crystal & space group & case & experiment & theory & result \\
\hline
GeCr$_{2}$SiTe$_{6}$ & R3, rhombohedral & - & - & PBE+D3(BJ) & length of lattice vector a 6.791 Å; unit-cell parameter c 19.85 Å; D$_{calc}$ 6.098 g cm⁻³; avg. NN distance r$_{NN}$ 2.554 Å; average spacing between neighboring layers 6.616 Å \\
Bi$_{3}$As$_{5}$ & R3m, rhombohedral & - & - & PBE & length of lattice vector a 8.292 Å \\
Si$_{6}$Ge$_{5}$Sn & P3m1, trigonal & - & - & PBEsol & length of lattice vector a 3.980 Å; unit-cell parameter c 19.52 Å \\
RuO2 & P42/mnm & - & a = 4.51, c = 3.11 Å (tetragonal), density 6.97 g/cm³ (rutile) & r2SCAN & length of lattice vector a 4.483 Å; unit-cell parameter c 3.113 Å; D$_{calc}$ 7.064 g cm⁻³; avg. NN distance r$_{NN}$ 1.936 Å; minimum nearest-neighbour distance 1.936 Å \\
SnPbSe2 & P4/mmm & - & - & PBEsol & length of lattice vector a 4.266 Å; unit-cell parameter c 6.028 Å \\
In$_{3}$GaPSb$_{3}$ & Amm2, orthorhombic & - & - & r2SCAN & length of lattice vector a 4.435 Å; length of lattice vector b 8.903 Å; unit-cell parameter c 12.61 Å; D$_{calc}$ 5.406 g cm⁻³; avg. NN distance r$_{NN}$ 2.618 Å; average nearest-neighbor distance around Ga (CN = 4) 2.651 Å \\
GaAlO$_{3}$ & R3, rhombohedral & - & - & PBEsol & length of lattice vector a 4.899 Å; unit-cell parameter c 13.81 Å \\
InAlPAs & R3m, rhombohedral & - & - & PBE & length of lattice vector a 4.116 Å; unit-cell parameter c 20.32 Å; D$_{calc}$ 4.139 g cm⁻³; avg. NN distance r$_{NN}$ 2.497 Å; minimum nearest-neighbour distance 2.468 Å \\
LaHg$_{2}$ & P6/mmm, hexagonal & under -1% of biaxial strain in the (0001) plane & unstrained LaHg2 (AlB2 type, P6/mmm): a = 4.958, c = 3.64 Å & PBEsol & length of lattice vector a 4.946 Å; unit-cell parameter c 3.564 Å \\
cubic aluminum antimonide & - & - & a = 6.136 Å (sphalerite, 298 K), density 4.26 g/cm³ (300 K) & PBE & length of lattice vector a 6.232 Å; D$_{calc}$ 4.082 g cm⁻³; avg. NN distance r$_{NN}$ 2.699 Å; average nearest-neighbor distance around Al (CN = 4) 2.699 Å \\
MoWS$_{2}$Te$_{2}$ & P$\bar{6}$m2, hexagonal & under -0.75% of biaxial strain in the (0001) plane (on the ordered crystal's own axes) & - & PBE+D3(BJ) & length of lattice vector a 3.283 Å; unit-cell parameter c 13.02 Å \\
β-Ge3N4 & P63/m & - & a = 8.032, c = 3.078 Å (β); Ge3N4 (rhombohedral, R-3): density 5.29 g/cm³ (X-ray) & PBE & length of lattice vector a 8.157 Å; unit-cell parameter c 3.124 Å; D$_{calc}$ 5.054 g cm⁻³; avg. NN distance r$_{NN}$ 1.860 Å; minimum nearest-neighbour distance 1.858 Å \\
w-boron nitride & P6$_{3}$mc, hexagonal & point defect $\mathrm{Se_{N}}$, 1 in 18 & - & r2SCAN & length of lattice vector a 2.595 Å; unit-cell parameter c 4.304 Å; average distance from the dopant site to its 4 nearest neighbors 1.876 Å; ΔV$_{atom}$/V$_{atom}$ 6.117 % \\
Ga3PAs2 & Imm2 & - & - & PBE & length of lattice vector a 4.006 Å; length of lattice vector b 12.02 Å; unit-cell parameter c 5.663 Å; D$_{calc}$ 4.751 g cm⁻³; avg. NN distance r$_{NN}$ 2.421 Å; minimum nearest-neighbour distance 2.388 Å \\
NbSe$_{2}$Br$_{2}$ & - & nanosheet & - & PBEsol & length of lattice vector a 6.586 Å; length of lattice vector b 11.60 Å; thickness d from the bottommost to the topmost atom 4.335 Å \\
ZnSnBi$_{2}$ & R3m, rhombohedral & - & - & PBE & length of lattice vector a 4.684 Å; unit-cell parameter c 22.63 Å \\
Na$_{3}$LiS$_{4}$ & P3m1, trigonal & - & - & PBEsol & length of lattice vector a 4.346 Å; unit-cell parameter c 19.93 Å \\
Li$_{2}$PNO$_{6}$ & R32, rhombohedral & - & - & PBE & length of lattice vector a 4.951 Å; unit-cell parameter c 15.57 Å \\
HgCd2STe2 & P3m1 & - & - & r2SCAN & length of lattice vector a 4.487 Å; unit-cell parameter c 10.98 Å \\
Ta$_{4}$Co$_{6}$RhCu & Cm, monoclinic & - & - & PBEsol & length of lattice vector a 8.369 Å; length of lattice vector b 4.761 Å; unit-cell parameter c 7.665 Å; interaxial angle β in the conventional cell 90.48 deg \\
Ge$_{5}$SiN$_{8}$ & I$\bar{4}$, tetragonal & - & - & PBEsol & length of lattice vector a 6.773 Å; unit-cell parameter c 6.714 Å \\
rhombohedral cadmium titanate & - & point defect $\mathrm{N_{O}}$, 16.7% N & - & PBEsol & length of lattice vector a 5.261 Å; unit-cell parameter c 14.95 Å; mean separation between the doped site and its nearest neighbour (NN) 1.980 Å; ΔV$_{atom}$/V$_{atom}$ 1.609 % \\
Ag$_{2}$Al$_{5}$ & R$\bar{3}$m, rhombohedral & - & - & PBEsol & length of lattice vector a 2.885 Å; unit-cell parameter c 47.37 Å \\
WTaS$_{4}$ & P$\bar{6}$m2, hexagonal & point defect $\mathrm{Sb_{S}}$ (next to 3 W), 1 in 16 & - & PBE+D3(BJ) & length of lattice vector a 3.241 Å; unit-cell parameter c 12.07 Å; average distance from the dopant site to its 3 nearest neighbors 2.778 Å; ΔV$_{atom}$/V$_{atom}$ 1.202 % \\